Relaxed structures from a DFT study of the etch step (*GeH)(*Si)2Si(OH) + H2O(g) + H2O(g) → (*Si)2Si(OH)2 + *GeH2 + H2O(g) (H2O breaking the Si-Ge dimer bond, with a second H2O as the proton's relay) on Si0.5Ge0.5(100), with OH on each dimer's Si and H on its Ge, on alternate sides of the row

They can include metastable forms, forms that only their symmetry keeps from distorting, and reference structures, such as a clean host or a free molecule. Many lattices were held, and may come from another functional. Learned potentials proposed many of the starting structures, and made any amorphous part.

A slab (28 Ge, 26 H, 5 O and 28 Si atoms), relaxed in r2SCAN+rVV10 with the first 32 atoms held:
87
Lattice="11.0667 0 0 0 11.0667 0 0 0 27.5" pbc="T T F"
H 3.598 0.842 6.015
H 9.121 0.841 6.006
H 4.704 1.916 6.021
H 10.257 1.954 6.036
H 0.807 3.582 6.037
H 6.372 3.599 6.017
H 1.93 4.685 6.029
H 7.483 4.721 6.046
H 9.133 6.326 6.044
H 3.584 6.371 6
H 4.724 7.488 6.036
H 10.237 7.505 6.044
H 0.831 9.102 6.049
H 6.342 9.119 6.042
H 1.928 10.234 6.017
H 7.467 10.225 6.018
Ge 2.767 0 6.959
Ge 8.3 0 6.959
Si 0 2.767 6.959
Ge 5.533 2.767 6.959
Ge 2.767 5.533 6.959
Si 8.3 5.533 6.959
Si 0 8.3 6.959
Si 5.533 8.3 6.959
Si 1.383 1.383 8.343
Ge 6.917 1.383 8.343
Si 4.15 4.15 8.343
Ge 9.683 4.15 8.343
Si 1.383 6.917 8.343
Si 6.917 6.917 8.343
Ge 4.15 9.683 8.343
Ge 9.683 9.683 8.343
Si 2.729 2.789 9.677
Si 0.046 5.529 9.703
Ge 5.532 5.534 9.727
Ge 2.756 8.276 9.749
Si 8.279 8.293 9.688
Si 5.532 11.056 9.717
Ge 11.064 0.045 9.768
Ge 8.331 2.742 9.79
Ge 4.094 1.359 11.041
Ge 9.694 6.925 11.039
Si 1.361 4.125 11.09
Si 6.935 4.166 11.07
Si 1.397 9.7 11.07
Ge 6.91 9.668 11.121
Si 9.712 1.401 11.231
Ge 4.159 6.916 11.235
Ge 5.527 2.78 12.386
Si 8.276 5.554 12.37
Si 2.726 11.014 12.438
Si 0.038 2.792 12.544
Ge 0.026 8.366 12.455
Ge 2.701 5.461 12.59
Si 5.574 8.323 12.605
Ge 8.309 11.052 12.605
Si 1.42 1.338 13.821
Ge 9.642 4.244 13.85
Si 6.979 6.851 13.846
Ge 6.827 1.426 13.945
Si 9.716 9.635 13.931
Si 4.132 9.737 13.855
Ge 4.212 4.098 13.961
Ge 1.311 6.94 13.969
Si 4.99 0.443 15.137
Ge 3.25 2.186 15.144
Ge 7.774 3.335 15.146
Si 6.068 5.083 15.132
Ge 8.786 7.778 15.143
Si 11.042 0.058 15.163
Si 10.532 6.035 15.178
Ge 3.024 8.121 15.225
H 4.122 7.036 15.38
O 10.132 1.213 15.925
O 0.778 10.194 16.265
H 9.394 0.909 16.463
H 2.832 2.501 16.604
H 8.137 3.038 16.626
H 8.345 8.145 16.579
O 5.816 5.421 16.737
O 10.979 5.585 16.708
H 2.686 8.528 16.656
O 5.327 10.97 16.675
H 1.451 10.621 16.806
H 5.186 6.128 16.916
H 10.423 4.929 17.14
H 5.557 0.578 17.321

A slab (28 Ge, 26 H, 5 O and 28 Si atoms), relaxed in r2SCAN+rVV10 with the first 32 atoms held:
87
Lattice="11.0667 0 0 0 11.0667 0 0 0 27.5" pbc="T T F"
H 3.598 0.842 6.015
H 9.121 0.841 6.005
H 4.704 1.916 6.021
H 10.257 1.954 6.036
H 0.807 3.582 6.037
H 6.372 3.599 6.017
H 1.93 4.685 6.029
H 7.483 4.721 6.046
H 9.133 6.326 6.044
H 3.584 6.371 6
H 4.724 7.489 6.036
H 10.237 7.505 6.044
H 0.831 9.102 6.049
H 6.342 9.119 6.042
H 1.928 10.234 6.017
H 7.467 10.225 6.018
Ge 2.767 0 6.959
Ge 8.3 0 6.959
Si 0 2.767 6.959
Ge 5.533 2.767 6.959
Ge 2.767 5.533 6.959
Si 8.3 5.533 6.959
Si 0 8.3 6.959
Si 5.533 8.3 6.959
Si 1.383 1.383 8.343
Ge 6.917 1.383 8.343
Si 4.15 4.15 8.343
Ge 9.683 4.15 8.343
Si 1.383 6.917 8.343
Si 6.917 6.917 8.343
Ge 4.15 9.683 8.343
Ge 9.683 9.683 8.343
Si 2.729 2.788 9.675
Si 0.047 5.528 9.703
Ge 5.53 5.535 9.726
Ge 2.755 8.276 9.748
Si 8.28 8.292 9.688
Si 5.532 11.056 9.717
Ge 11.065 0.044 9.767
Ge 8.332 2.741 9.787
Ge 4.089 1.355 11.04
Ge 9.699 6.926 11.039
Si 1.365 4.125 11.09
Si 6.934 4.163 11.066
Si 1.398 9.699 11.07
Ge 6.911 9.668 11.121
Si 9.714 1.402 11.229
Ge 4.158 6.917 11.234
Ge 5.52 2.782 12.379
Si 8.277 5.552 12.363
Si 2.72 11.013 12.442
Si 0.043 2.789 12.541
Ge 0.029 8.368 12.459
Ge 2.702 5.46 12.592
Si 5.572 8.325 12.602
Ge 8.315 11.052 12.602
Si 1.411 1.331 13.832
Ge 9.649 4.252 13.846
Si 6.982 6.853 13.836
Ge 6.819 1.422 13.929
Si 9.721 9.643 13.936
Si 4.129 9.736 13.857
Ge 4.207 4.089 13.962
Ge 1.315 6.938 13.973
Si 4.996 0.436 15.138
Ge 7.755 3.338 15.127
Si 6.058 5.094 15.123
Ge 8.777 7.788 15.137
Si 11.058 0.03 15.204
Ge 3.248 2.176 15.15
Si 10.526 6.054 15.182
Ge 3.048 8.098 15.224
H 4.147 7.005 15.314
H 9.873 1.859 15.87
O 10.186 1.011 16.203
O 0.852 10.111 16.203
H 2.829 2.51 16.603
H 8.157 3.015 16.594
H 8.332 8.142 16.574
O 5.827 5.428 16.731
O 10.978 5.621 16.715
H 2.755 8.461 16.677
O 5.36 10.949 16.659
H 5.166 6.105 16.92
H 1.359 10.533 16.905
H 5.905 0.452 17.21
H 10.279 5.345 17.316
